First-principles data

Crystal	System	Method	Remark	Stable charge with the Fermi level at the VBM of orthorhombic Hf0.5Zr0.5O2 [e]	Stable charge with the Fermi level at the CBM of orthorhombic Hf0.5Zr0.5O2 [e]
oxygen-vacancy–sulfur complex near the interface of o-Hf<sub>0.5</sub>Zr<sub>0.5</sub>O<sub>2</sub>(100) grown on a-SiO<sub>2</sub>	in orthorhombic Hf<sub>0.5</sub>Zr<sub>0.5</sub>O<sub>2</sub>, 0.7 Å from interface 1	HISS	one site in one model; shallow levels aren't counted; the defect moves or rebonds away from this site; includes a wider rearrangement of the stack; a more oxidized form may be more stable	6	0.00
O vacancy decorated with 2 F atoms in the interfacial region of orthorhombic Hf<sub>0.5</sub>Zr<sub>0.5</sub>O<sub>2</sub>(100) on amorphous Al<sub>2</sub>O<sub>3</sub>	0.0 Å into the a-Al<sub>2</sub>O<sub>3</sub> from interface 1	r²SCAN	one site in one model; shallow levels aren't counted; includes a wider rearrangement of the stack	2	0.00